Simulation summary

With B2GP-PLYP-D3(BJ)//ωB97X-D3(BJ), we obtain for the gas-phase dissociative ionization e⁻ + NiH(acac) → NiH + acac⁺ (rearranged) + 2 e⁻ (acac: acetylacetonato) (remark: not checked against measurements; spin-contaminated) an E_th (thermochemical, 0 K) of 12.34 eV.

With ωB97M-V/SMD//B3LYP-D4, we obtain for the aqueous cleavage of the Si-O bond of SiF3-OSiH3 (a cluster model of SiO2) by OH⁻ (3 further explicit waters, etchant at 1 mol/L, associative path) (remark: this method missed its lab check; no saddle was found, so a constrained structure stands in for it) an electronic energy change from the isolated reactants to the first TS (silicon–oxygen bond formation and hydrogen transfer) of -24.8 kJ mol⁻¹.

Calculations on the gas-phase dissociative electron attachment e⁻ + Mo(NtBu)Cl → Mo(NtBu)⁻ + Cl with B2GP-PLYP-D3(BJ)//ωB97X-D3(BJ) (remark: not checked against measurements; spin-contaminated) yield an E_th (thermochemical, 0 K) of 4.43 eV.

Calculations on the band of the O-H stretch of hydrogen-bonded OH bonded to two Hf (3 modes per cell) at the reacting site before the step O-H* + HfCl4 → O-HfCl3* + HCl on hydroxylated monoclinic HfO2(001) slab carrying 7.6 bridging OH groups per square nanometer (slab model with a cell area of 1.1 nm²) with r2SCAN+rVV10 (remark: such values missed their lab check in r2SCAN+rVV10; rough for a hydrogen-bonded group) yield a fundamental frequency in the Morse oscillator model of 3210 cm^-1.

With ωB97X-D3(BJ), we obtain for gaseous EtSH (name: ethanethiol) a Hirshfeld partial charge on the CH3 unit of 0.01 e, a Hirshfeld partial charge on the CH2 unit of 0.01 e and a Hirshfeld partial charge on the SH unit of -0.02 e.

Calculations on A15 Nb3Si (Pm-3n, #223) (r2SCAN-relaxed structure) with LAK (remark: the lattice has imaginary phonons at 295 K in one or more functionals) yield a Fermi velocity averaged over the Fermi surface of 3.07 ×10⁵ m/s.

Calculations on the gas-phase ion-pair formation e⁻ + WCp → W⁺ + Cp⁻ + e⁻ with B2GP-PLYP-D3(BJ)//ωB97X-D3(BJ) (remark: not checked against measurements; a ground state's spin is unsure; a structure keeps a stray imaginary mode) yield an E_th (thermochemical, 0 K) of 9.48 eV.

With r2SCAN+rVV10, we obtain for (2,4-dimethylpentadienyl)(ethylcyclopentadienyl)ruthenium adsorbed on W(110) (clean surface) (1.13 nm² periodic slab model) (remark: crowded by its periodic images; the adsorbed molecule has a nearly broken bond) a shortest ruthenium–tungsten distance, from the molecule to the surface of 2.56 Å, a shortest carbon–tungsten distance, from the molecule to the surface of 2.11 Å, an adsorption-induced elongation of the molecule's longest-stretched Ru-C bond of 72 % and a net Bader charge of the adsorbed molecule of -2.12 e.

Calculations on the reaction Al(CH3CH(CH2)CH3)* + H* → Al* + CH3CH(CH3)CH3* on Al-terminated θ-CuAl2(001) with harmonic transition-state theory on RPBE//rev-vdW-DF2 (remark: a lower minimum lies just before the saddle) yield a base-10 logarithm of the per-site forward rate constant in s⁻¹ at 200 °C and unit coverages of -1.7, a base-10 logarithm of the per-site forward rate constant in s⁻¹ at 300 °C and unit coverages of 0.8 and a base-10 logarithm of the per-site forward rate constant in s⁻¹ at 400 °C and unit coverages of 2.5.

Calculations on wz-GaN:Zn,Hf with 16.7% Zn and 16.7% Hf as percentages of all cation sites ((0001) film, +2% epitaxial strain, one Ga32Zn8Hf8N48 SQS supercell) with r2SCAN+rVV10 yield a volume per cation of 24.50 Å³, a ratio of the c to the a lattice parameter of 1.541, a mean internal coordinate u of 0.3894 and a mean biaxial stress (tension positive) of 6.3 GPa.

With HSE06, we obtain for an interface-adjacent H interstitial in the Al2O3/GaN(0001) heterostructure (N-face (000-1) GaN against a-Al2O3, interface 2, 2.0 Å into the amorphous side, neighbours 1 O (charge +1) or 2 Al (charge -1)) (remark: one site in one model; its depth differs with its charge; this method missed its lab check) a Hubbard U of the defect level, U_eff, with q = 0 as the middle charge state of -3.14 eV.

Calculations on the reaction Ru(chd)(CO)3 → Ru(chd)(CO)3* (between the inhibitors; Ru(chd)(CO)3 = tricarbonyl(1,3-cyclohexadiene)ruthenium) at a full inhibitor layer of bis(dimethylamino)dimethylsilane (bound by SiMe2(NMe2)2 → SiC6H17N2* + ½ H2; 1.9 per nm²) on Ru(0001) (clean surface) (in-plane cell area 1.57 nm², pressure of the gas 10 Pa) with transition-state theory on r2SCAN+rVV10 (remark: not checked against measurements; from a constrained structure, not a true saddle; the inhibitors move aside, over an unknown barrier; the top may be a constrained point on the way into the layer; with estimated vibrations) yield a log10 of the site-normalized net reaction rate in s⁻¹ at 150 °C, with competing channels neglected of -7.9, a log10 of the site-normalized net reaction rate in s⁻¹ at 250 °C, with competing channels neglected of -6.8 and a log10 of the site-normalized net reaction rate in s⁻¹ at 350 °C, with competing channels neglected of -6.0.

Calculations on thermal ALD of Ir on Ir(111) from Ir(EtCp)(CO)2, then O2 (doses: 10 Pa for 2 s then 100 Pa for 10 s, with 5 s purges) with a mean-field microkinetic model on rev-vdW-DF2 (worse than guessing on published processes) (remark: this model missed its lab check; the precursor already loosens a ligand as it lands; the model has no sink for the precursor's carbon, so any that stays limits growth; self-limited growth, with solid C favoured) yield a net growth per cycle (GPC) of Ir at 200 °C of 0.54 atoms/nm² and a net growth per cycle (GPC) of Ir at 300 °C of 5.5 atoms/nm².

With r2SCAN, we obtain for C on Si's site next to Mg on Si's site in 4H-SiC (P63mc) (4H polytype, charge 0, C1 but nearly Cs symmetry, local vibrational mode: the 3rd highest of 4, mostly of atoms other than the defect's C, in a phonon gap) (remark: the ground state's spin is unsure) a fraction of the mode's kinetic energy on one C atom 1.56 Å from the defect C (larger fraction of 2 such atoms) of 0.25, a kinetic energy distribution (KED) fraction of the mode for C at 1.56 Å from the defect C (lower-share atom of 2) of 0.24 and a squared amplitude of the normalized mass-weighted eigenvector on a C atom close to the defect of 0.19.

With HSE06 (relaxed in HSE06), we obtain for interstitial H in amorphous In-Ga oxide (In:Ga = 3:1) (180-atom sample no. 5, Fermi level at the conduction band minimum, against ½H2) (remark: a learned potential made the glass; the activation energy is too high, to judge by measurements; the highest saddle's energy is only estimated) an E_f + E_m (lowest formation energy, long-range migration barrier), q = +1 of 0.15 eV.

Calculations on Br/Ge(100), coverage 1.6 Br nm⁻², adsorbed on the clean p(2×2) buckled-dimer reconstruction (in-plane supercell area: 1.28 nm2) with r2SCAN+rVV10 (remark: from a provisional projection) yield a Br-Ge ICOHP (avg.), added Br attached to 1 Ge of -5.58 eV and a mean Br-Ge bond order (ICOBI) for added Br bonded to 1 Ge of 0.89.